Simulation summary

TaTi$_{2}$ (space group Fd$\bar{3}$m, #227) by LDA (remark: doubtful) → cell volume per atom 16.1 Å³/atom
Tl$_{4}$CdHgTe$_{4}$ (space group P2/m, #10) by PBEsol → mean first-shell distance ⟨R⟩ for the Te site 2.677 Å